Relaxed structures from a DFT study of the ligand transfer F* + SOCl2 → Cl* + SOFCl, which hands Cl to a top Zn atom (originally bonded to 4 F and 1 O) on fluorinated wurtzite ZnO(10-10), with 11.9 F per nm²

They can include metastable forms and reference structures, such as a clean host or a free molecule. Learned potentials proposed many of the starting structures, and made any amorphous part.

A slab (Cl2F32O49SZn64), relaxed in r2SCAN+rVV10 with the first 72 atoms held:
148
Lattice="12.232 0 0 -5.4269 10.9622 0 0 0 30" pbc="T T F"
F 7.604 2.604 6
F 3.189 5.344 6
F -1.225 8.085 6
F 6.592 10.825 6
F 5.708 0.108 6.566
F 1.293 2.848 6.566
F 9.11 5.589 6.566
F 4.696 8.329 6.566
Zn 0.763 1.065 7.164
Zn 8.58 3.806 7.164
Zn 4.166 6.546 7.164
Zn -0.249 9.287 7.164
Zn 6.806 1.475 7.353
Zn 2.391 4.216 7.353
Zn -2.023 6.957 7.353
Zn 5.794 9.697 7.353
O 2.419 0.333 7.753
O 10.237 3.073 7.753
O 5.822 5.814 7.753
O 1.407 8.554 7.753
F 8.484 0.379 7.923
F 4.069 3.119 7.923
F -0.345 5.86 7.923
F 7.472 8.6 7.923
O 11.643 0.29 8.563
Zn 10.093 1.431 8.645
O 7.228 3.031 8.563
Zn 5.678 4.171 8.645
O 2.813 5.771 8.563
Zn 1.264 6.912 8.645
O -1.601 8.512 8.563
Zn -3.151 9.652 8.645
Zn 3.641 1.34 8.679
Zn -0.774 4.081 8.679
Zn 7.043 6.822 8.679
Zn 2.629 9.562 8.679
F 5.519 0.695 8.988
F 1.105 3.436 8.988
F 8.922 6.176 8.988
F 4.507 8.917 8.988
Zn 12.2 0.006 10.413
Zn 7.785 2.747 10.413
Zn 3.371 5.487 10.413
Zn -1.044 8.228 10.413
O 9.46 1.704 10.505
O 5.045 4.444 10.505
O 0.63 7.185 10.505
O -3.784 9.925 10.505
O 3.331 1.725 10.573
O -1.083 4.466 10.573
O 6.734 7.206 10.573
O 2.319 9.947 10.573
Zn 6.114 0.017 10.766
Zn 1.699 2.757 10.766
Zn -2.716 5.498 10.766
Zn 5.102 8.238 10.766
Zn 9.171 0.023 11.44
Zn 10.832 2.724 11.447
Zn 4.756 2.763 11.44
Zn 0.342 5.504 11.44
Zn 6.417 5.465 11.447
Zn -4.073 8.244 11.44
Zn 2.002 8.205 11.447
Zn -2.412 10.946 11.447
O 0.27 1.677 11.48
O 6.446 1.766 11.519
O 8.087 4.417 11.48
O 2.031 4.507 11.519
O -2.384 7.247 11.519
O 3.673 7.158 11.48
O -0.742 9.898 11.48
O 5.433 9.988 11.519
O 2.481 0.294 13.342
O 8.668 0.386 13.323
Zn 0.792 1.32 13.346
O 4.263 3.128 13.316
Zn 8.629 4.071 13.345
O 5.893 5.779 13.348
O -0.169 5.876 13.307
Zn 4.21 6.814 13.345
O 1.478 8.516 13.343
O 7.653 8.603 13.312
Zn -0.217 9.524 13.333
Zn 6.987 1.409 13.375
O 10.302 3.019 13.351
Zn 2.588 4.148 13.364
Zn -1.849 6.893 13.377
Zn 5.975 9.632 13.377
Zn 3.926 1.37 14.045
Zn -0.504 4.121 14.033
Zn 7.338 6.846 14.064
Zn 2.897 9.606 14.08
O 5.55 0.311 14.169
O 1.137 3.089 14.177
O 8.977 5.812 14.231
O 4.537 8.565 14.209
O 11.676 0.334 14.343
O 7.28 3.08 14.312
O 2.838 5.822 14.312
O -1.568 8.553 14.345
Zn 5.605 4.105 14.429
Zn 1.164 6.855 14.412
Zn -3.248 9.591 14.42
Zn 9.992 1.36 14.459
F 3.288 2.041 15.819
F 6.741 7.528 15.841
F -1.039 4.748 15.852
F 2.291 10.228 15.886
Zn 1.416 2.729 16.061
Zn 9.307 5.414 16.132
Zn 4.855 8.203 16.103
Zn 0.405 10.89 16.066
Zn 0.074 0.048 16.203
Zn 7.883 2.772 16.188
Zn 3.454 5.564 16.156
Zn -0.933 8.281 16.197
O 9.428 1.633 16.323
O 4.998 4.43 16.267
O 0.636 7.158 16.272
O -3.796 9.873 16.272
F 6.1 1.822 16.513
F 1.851 4.491 16.876
F -2.542 7.213 16.878
F 5.268 9.965 16.865
O 0.254 1.717 17.045
O 8.007 4.453 17.001
O 3.675 7.179 17.065
O -0.774 9.925 17.087
Zn 4.577 2.836 17.396
Zn 0.236 5.634 17.487
Zn 8.018 8.303 17.469
Zn 8.994 0.11 17.593
Zn 6.366 5.192 17.599
Zn 2.023 7.921 17.647
Zn -2.447 10.653 17.645
Zn 10.816 2.366 17.664
F 3.551 1.463 18.265
F 6.922 6.935 18.272
F 2.583 9.614 18.355
O 7.398 1.353 18.682
Cl -1.211 4.39 18.711
F 5.574 3.813 18.777
F 1.123 6.702 18.841
F -3.394 9.427 18.82
F 10.162 0.999 18.864
S 7.178 1.872 20.019
F 8.204 3.081 20.155
Cl 8.126 0.597 21.317

A slab (Cl2F32O49SZn64), relaxed in r2SCAN+rVV10 with the first 72 atoms held:
148
Lattice="12.232 0 0 -5.4269 10.9622 0 0 0 30" pbc="T T F"
F 7.604 2.604 6
F 3.189 5.344 6
F -1.225 8.085 6
F 6.592 10.825 6
F 5.708 0.108 6.566
F 1.293 2.848 6.566
F 9.11 5.589 6.566
F 4.696 8.329 6.566
Zn 0.763 1.065 7.164
Zn 8.58 3.806 7.164
Zn 4.166 6.546 7.164
Zn -0.249 9.287 7.164
Zn 6.806 1.475 7.353
Zn 2.391 4.216 7.353
Zn -2.023 6.957 7.353
Zn 5.794 9.697 7.353
O 2.419 0.333 7.753
O 10.237 3.073 7.753
O 5.822 5.814 7.753
O 1.407 8.554 7.753
F 8.484 0.379 7.923
F 4.069 3.119 7.923
F -0.345 5.86 7.923
F 7.472 8.6 7.923
O 11.643 0.29 8.563
Zn 10.093 1.431 8.645
O 7.228 3.031 8.563
Zn 5.678 4.171 8.645
O 2.813 5.771 8.563
Zn 1.264 6.912 8.645
O -1.601 8.512 8.563
Zn -3.151 9.652 8.645
Zn 3.641 1.34 8.679
Zn -0.774 4.081 8.679
Zn 7.043 6.822 8.679
Zn 2.629 9.562 8.679
F 5.519 0.695 8.988
F 1.105 3.436 8.988
F 8.922 6.176 8.988
F 4.507 8.917 8.988
Zn 12.2 0.006 10.413
Zn 7.785 2.747 10.413
Zn 3.371 5.487 10.413
Zn -1.044 8.228 10.413
O 9.46 1.704 10.505
O 5.045 4.444 10.505
O 0.63 7.185 10.505
O -3.784 9.925 10.505
O 3.331 1.725 10.573
O -1.083 4.466 10.573
O 6.734 7.206 10.573
O 2.319 9.947 10.573
Zn 6.114 0.017 10.766
Zn 1.699 2.757 10.766
Zn -2.716 5.498 10.766
Zn 5.102 8.238 10.766
Zn 9.171 0.023 11.44
Zn 10.832 2.724 11.447
Zn 4.756 2.763 11.44
Zn 0.342 5.504 11.44
Zn 6.417 5.465 11.447
Zn -4.073 8.244 11.44
Zn 2.002 8.205 11.447
Zn -2.412 10.946 11.447
O 0.27 1.677 11.48
O 6.446 1.766 11.519
O 8.087 4.417 11.48
O 2.031 4.507 11.519
O -2.384 7.247 11.519
O 3.673 7.158 11.48
O -0.742 9.898 11.48
O 5.433 9.988 11.519
O 2.48 0.299 13.339
O 8.658 0.382 13.309
Zn 0.797 1.332 13.347
O 10.294 3.032 13.34
O 4.254 3.136 13.31
Zn 8.61 4.068 13.35
O 5.893 5.777 13.347
O -0.163 5.873 13.311
Zn 4.207 6.807 13.348
O 1.467 8.516 13.339
O 7.66 8.607 13.304
Zn -0.216 9.548 13.347
Zn 6.981 1.402 13.373
Zn 2.574 4.154 13.377
Zn -1.843 6.891 13.377
Zn 5.983 9.626 13.373
Zn 3.91 1.385 14.045
Zn -0.51 4.123 14.049
Zn 7.341 6.847 14.049
Zn 2.91 9.588 14.048
O 5.543 0.34 14.216
O 1.131 3.089 14.205
O 8.974 5.808 14.229
O 4.548 8.561 14.206
O 11.676 0.334 14.331
O 7.249 3.071 14.32
O 2.854 5.816 14.341
O -1.574 8.56 14.333
Zn 9.997 1.363 14.412
Zn 5.58 4.12 14.444
Zn 1.177 6.849 14.421
Zn -3.251 9.596 14.421
F 3.284 2.053 15.82
F 6.76 7.588 15.797
F 2.293 10.228 15.834
F -1.069 4.74 15.858
Zn 1.404 2.737 16.105
Zn 9.285 5.425 16.136
Zn 4.881 8.184 16.105
Zn 0.414 10.915 16.106
Zn 0.08 0.071 16.187
Zn 7.868 2.79 16.169
Zn 3.503 5.554 16.201
Zn -0.953 8.284 16.187
O 9.413 1.64 16.256
O 5.024 4.391 16.293
O 0.614 7.164 16.264
O -3.8 9.898 16.269
F 6.273 1.721 16.891
F 1.853 4.505 16.89
F -2.574 7.229 16.869
F 5.264 9.975 16.879
O 0.185 1.735 17.049
O 8.005 4.447 17.02
O 3.622 7.227 17.031
O -0.785 9.924 17.079
Zn 8.999 0.082 17.446
Zn 4.571 2.817 17.418
Zn 0.247 5.661 17.504
Zn 7.993 8.326 17.463
Zn 10.747 2.396 17.65
Zn 1.987 7.983 17.631
Zn -2.448 10.643 17.664
Zn 6.432 5.147 17.823
F 3.481 1.467 18.247
F 6.803 7.02 18.214
F 2.459 9.744 18.289
Cl -1.181 4.401 18.723
F 9.772 1.194 18.831
F 5.378 3.859 18.839
F 1.096 6.781 18.841
F -3.417 9.427 18.821
O 7.666 4.878 19.97
S 7.744 3.472 20.283
F 9.109 3.309 21.096
Cl 6.511 3.117 21.903
